zinc selenide, H atom occupying a Se lattice site (H_Se), charge +1, H relaxed off the site, no free-carrier scattering, 1e20 defects/cm³; PBEsol (partly with r2SCAN force constants) + T-matrix and Boltzmann transport (remark: the same calculation in r2SCAN missed its lab check on dopants that give free carriers; the defect's scattering is probably a little low); mean phonon-defect scattering rate from the force-constant change alone (0.5 THz) 0.39 ns⁻¹; mean phonon-defect scattering rate from the force-constant change alone (1 THz) 18 ns⁻¹; mean phonon-defect scattering rate from the force-constant change alone (1.5 THz) 92 ns⁻¹; mean phonon-defect scattering rate from the force-constant change alone (2 THz) 64 ns⁻¹; mean phonon-defect scattering rate from the force-constant change alone (3 THz) 49 ns⁻¹
(010)-oriented β-Ga₂O₃ with a hydroxylated surface, 5.8 terminal and 5.8 bridge-bonded OH per nm², reaction O-Sn(iPr)(NMe2)2* + H2O → O-Sn(iPr)(NMe2)(OH)* + HNMe2 (co-reactant's ligand exchange; following O-H* + Sn(iPr)(NMe2)3 → O-Sn(iPr)(NMe2)2* + HNMe2; the grafted Sn is bonded to one O and two OH of the surface), 1.37 nm² cell; ωB97M-V//r2SCAN+rVV10 (remark: r2SCAN+rVV10 missed its lab check on barriers; a barrierless path may exist; a higher saddle may lie on the way; other bonds change too; the barrier may be largely the molecule's release from another site; the path ends above the lowest product, and the step's own rise may be far lower; the reference surface relaxed to a lower form); overall barrier (largest rise from any state to a later one, desorption included) 1.42 eV
Sc at the Σ9 symmetric tilt GB in bcc Mo with boundary plane (114) and tilt axis [11̄0], substituting for Mo, 4.75 solute atoms per nm²; r2SCAN + Landauer transport (remark: this method missed its lab check on pure metals' clean boundaries; may not be converged); specific resistance added to the clean boundary's 0.124 fΩ m²; specific resistance 1.01 fΩ m²; mean electron reflection probability 55.5 %; Landauer conductance per area 0.5470 ×10¹⁵ S/m²
a-SiO₂ terminated by OH at an areal density of 4.1 nm⁻², band of the Si-O stretch of OH bonded to Si (the 2nd highest in wavenumber of 3 such; 2 modes per cell) at the reacting site before the step O-H* + O-SiMe2(NMe2)* → (O)2SiMe2* + HNMe2 (earlier: SiMe2(NMe2)2 binds at O-H and loses NMe2 as HNMe2), 1.5 nm² cell; rev-vdW-DF2 (remark: one small patch, and a learned potential made the glass); mean length of the stretching bonds 1.611 Å
amorphous In-Ga oxide (In:Ga = 3:1), nearest metal to an H on metal at an O vacancy holding one H (charge +1); HSE06 on r2SCAN geometries (remark: such values missed their lab check; a learned potential made the glass; some sites aren't minima in HSE06; some sites include a lasting rearrangement of the glass); size of the quadrupole coupling C_Q of ⁷¹Ga (mean over 10 sites where that is Ga) 16.3 MHz; size of the quadrupole coupling C_Q of ⁷¹Ga (lowest of 10 sites where that is Ga) 8.2 MHz; size of the quadrupole coupling C_Q of ⁷¹Ga (highest of 10 sites where that is Ga) 22.5 MHz; scatter (1σ) of the size of the quadrupole coupling C_Q of ⁷¹Ga (over 10 sites where that is Ga) 4.4 MHz; size of the quadrupole coupling C_Q of ⁷¹Ga (mean over the 7 sites where it's bonded to 3 O and 1 H) 16.4 MHz; size of the quadrupole coupling C_Q of ⁷¹Ga (mean over the 3 sites where it's bonded to 4 O and 1 H) 16.1 MHz
cubic SiC (3C, F-43m) with 3.12% of the silicon atoms replaced by cadmium (1.5×10²¹ cm⁻³), periodic array of neutral dopants, at the undoped r2SCAN lattice, no spin-orbit coupling; DFT-r2SCAN (remark: not checked against measurements; the valence band edge is ill-defined); shift on doping of the lowest level into which the valence band edge splits (majority spin) -0.377 eV; spectral weight of the lowest level into which the valence band edge splits (majority spin) 43 %; shift on doping of the second-lowest level into which the valence band edge splits (majority spin) 0.260 eV; spectral weight of the second-lowest level into which the valence band edge splits (majority spin) 51 %
amorphous InGaZnO_x (In/Ga/Zn molar ratio 3/1/2), In atom (with a share of the trapped electrons; neighbours O at 2.18, 2.25, 2.26, 2.36 and 2.43 Å; nearest metal Zn at 2.84 Å; 1.83 Å from the defect) at an O vacancy (charge 0; the missing O was bonded to 1 In and 2 Zn; nearest metals Zn at 1.7 Å, Zn at 1.8 Å, In at 1.8 Å, In at 3.2 Å and Ga at 3.5 Å); LAK on r2SCAN geometries (remark: such values missed their lab check, which had only other elements; a learned potential made the glass); quadrupole coupling C_Q of ¹¹⁵In -290 MHz; field-gradient asymmetry η 0.07
SiH3(NMe2) adsorbed on AlN(10-10), with one F on each top Al and one H on each top N, coverage 1.08 per nm², intact; RPBE-D3//r2SCAN+rVV10 (remark: not checked against measurements); adsorption energy (negative if bound) -0.48 eV
Ti₂AlN in P6₃/mmc, #194, Ga diffusing by the vacancy mechanism, on Al's site, paired with a vacancy of Al; DFT-r2SCAN; Bader charge of Ga (in the lowest state) -1.26 e; magnetic moment of Ga (in the lowest state) 0.01 μB; relaxation volume (in the lowest state) -0.8 Å³; shortest Ga-Ti distance (in the lowest state) 2.78 Å; shortest Ga-Al distance (in the lowest state) 2.95 Å
Co(Me-amd)2 adsorbed on Co/Si-terminated CoSi(100) precovered with 14.1 Si per nm², 1.56 nm² cell, Me-amd: N,N'-dimethylacetamidinate; r2SCAN+rVV10//rev-vdW-DF2 (remark: the same calculation in rev-vdW-DF2 missed its lab check on clean surfaces; the surface itself rearranges; the energy of spin polarization is rev-vdW-DF2's; the clean surface was searched harder than the layer; the slab's lower magnetic state isn't used; may be bound too weakly, as this method favours another spin); change in adsorption energy from the clean surface (positive if weaker) 1.15 eV
hydroxylated wurtzite ZnO(0001) surface with a bridging OH density of 5.6 nm⁻², reaction O-H* + ZrCl4 → O-ZrCl3* + HCl (first ligand exchange), 1.08 nm² cell; r2SCAN+rVV10 (remark: a more strongly bound state lies off this path; the polar slab has an unscreened field); zero-point correction to the adsorption energy before reaction 0.06 eV
clean Cu₂O(111), surface O atom (bonded to H and 3 Cu; 0.1 Å below the adsorbate-free surface's top heavy atom) beside reacted HF (split into F (on Cu) and H (on O)), coverage 0.81 per nm²; PBEsol ΔSCF on r2SCAN+rVV10 geometries (remark: its lab check passed, but had no case like this; another termination may be more stable; the surface is metastable, as it has a lower form; includes a rearrangement of the slab; other products may be lower); core-level O 1s binding energy (from the vacuum level of the adsorbate-free surface, calibrated to one measured line) 538.04 eV; core-level O 1s binding-energy shift (relative to the substrate's own line) 2.03 eV
monoclinic zirconia, Ge-Ge pair (Ge_Zr–Ge_Zr), charge -1, spin 1/2, about C1 symmetry, nucleus: Ge with 3 O at 1.83 to 1.87 Å, part of the defect and with the most spin; DFT-HSE06 (remark: this charge is never the stable one; the isotropic part lacks core polarization); principal ⁷³Ge hyperfine value (smallest in size) -1012 MHz; principal ⁷³Ge hyperfine value (middle in size) -1013 MHz; principal ⁷³Ge hyperfine value (largest in size) -1059 MHz
aluminum antimonide in F4̄3m, #216, recoil event initiated on the aluminum sublattice, bonded to 4 Sb, 144-atom cell at 0 K, kicked about 3° off [-1-1-1], 68° from pointing at a bonded neighbour, on a line that passes 2.3 Å from the Sb atom 4.6 Å ahead, one trajectory after a recoil of 24.8 eV; PBEsol on r2SCAN geometries (remark: not checked against measurements; may depend on the cell's size, as an interstitial ended nearer an image of its vacancy; run without spin, though a magnetic state lies lower); energy stored in the relaxed damage 3.80 eV
monoclinic HfO2 in P21/c, In on Hf's site next to N on O's site, charge +1, spin 1/2, on the O site with 3 Hf at a mean 2.08 Å, about C1 symmetry; DD-PBE0 on HSE06 geometries; net spin on all the Hf atoms 0.01 electrons; net spin on all the In atoms 0.00 electrons; net spin on all the N atoms 0.78 electrons; net spin on all the O atoms 0.21 electrons
a-InGaZnO₄ terminated by OH at an areal density of 6.9 nm⁻², band of the O-H stretch of hydrogen-bonded OH bonded to Ga and In (one mode per cell) at the reacting site before the step O-H* + O-SiMe2(NMe2)* → (O)2SiMe2* + HNMe2 (earlier: SiMe2(NMe2)2 binds at O-H and loses NMe2 as HNMe2), 1.2 nm² cell; r2SCAN+rVV10 (remark: one small patch, and a learned potential made the glass); mean length of the stretching bonds 1.028 Å; Cartesian force constant between the bond's two atoms (along the bond) 24.1 eV/Å²; hydrogen-bond length from H to N 1.63 Å
nickel monoaluminide in Pm3̄m, #221, kink in the [11̄1]-oriented step on the (110) surface, unreconstructed, from the vicinal (6 5 -2) surface with kinks 8.3 Å apart and terraces 7.7 Å wide, the sort of kink that has 0.5 fewer Al atoms than the crystal and its terraces would have; DFT-PBEsol (remark: not checked against measurements; not converged with the slab's thickness or the k-mesh; negative in at least one functional, perhaps from numerical error or the kinks' interaction; depends on the convention for the step's length, here its perpendicular projection); kink formation energy (chemical potentials midway between the pure elements' limits) 419 meV
the reaction CCHC* → CHC* + C* on Rh(211) precovered with 19.7 O per nm², 1.07 nm² cell; r2SCAN+rVV10//rev-vdW-DF2 (remark: the same calculation in rev-vdW-DF2 missed its lab check on clean surfaces' barriers; the surface itself rearranges; the energy of spin polarization is rev-vdW-DF2's; the layer rearranges into a higher form than its reference, and a lower one may exist; may include a further rebuilding of the surface; the slab's lower magnetic state isn't used); activation barrier from the adsorbed reactant 2.24 eV
silicon nitride wet-etch step in which aqueous HF with H₃PO₄ breaks the Si-N bond of the model cluster Si(OH)F₂-NHSiH₃, 3 further explicit waters, etchant at 1 mol/L, its parts already together, associative path; PBE0-D3(BJ)/SMD//B3LYP-D4 (remark: this method missed its lab check; no saddle was found, so a constrained structure stands in for it); Gibbs energy of the third transition state relative to the separated reactants (Si-N breaks, 25 °C) -4.1 kJ/mol
monoclinic HfO2(010) between Pt(111) electrodes, Pt atom (bonded to 9 Pt at 2.69 to 2.84 Å; 2.7 Å from the defect's centre; in the electrode's outer plane) at F on O's site (2.4 Å into the monoclinic HfO2(010) from the electrode's outer plane) in a stack; LAK ΔSCF on r2SCAN geometries (remark: atoms' shifts narrowly missed their lab check; one small model of the interface); core-level Pt 4f binding-energy shift (relative to the mean line inside the electrode without the defect) -0.13 eV
gaseous Hf(OMe)3(SMe), name: (methanethiolato)trimethoxohafnium; binary-encounter-Bethe (BEB) theory on G0W0 levels//ωB97X-D3(BJ) (remark: not checked against measurements); peak total electron-impact ionization cross section 26.6 Å²; electron energy at the peak of the ionization cross section 75 eV
the reaction Ru(dmbd)(CO)3* → Ru(CO)3* + dmbd* on Ru(10-15) precovered with 5.9 CO per nm², 1.69 nm² cell, dmbd: 2,3-dimethylbutadiene; harmonic transition-state theory on optB88-vdW//rev-vdW-DF2 (remark: the same calculation in rev-vdW-DF2 missed its lab check on clean surfaces' barriers; no saddle was found on the path; may be too fast, as any rise to the separated fragments isn't counted); log10 of the forward rate constant in s⁻¹ (200 °C) 4.0; log10 of the forward rate constant in s⁻¹ (300 °C) 5.9; log10 of the forward rate constant in s⁻¹ (400 °C) 7.3
N_O centre near the interface of Al₂O₃-capped Al₀.₂₅Ga₀.₇₅N(0001), 2.9 Å into the amorphous Al2O3 from interface 2, the N face, (000-1), of Al0.25Ga0.75N against Al2O3, at a site bonded to 3 Al; TASK (remark: one site in one model; not converged with the cell's size; its depth differs with its charge; the same calculation in HSE06 missed its lab check); effective correlation energy U (charge +1) -1.42 eV
4H-silicon carbide, P atom occupying a Si lattice site neighboring a vanadium atom occupying a Si lattice site, 4H polytype, charge 0, spin 1, on the quasi-cubic site of Si and the quasi-cubic site of Si, about C1 symmetry, nucleus: Si with 4 C at 1.85 to 1.90 Å, 3.04 Å from the atom with the most spin; PBEsol on HSE06 geometries; net spin on the atom (in its Voronoi cell) 0.011 electrons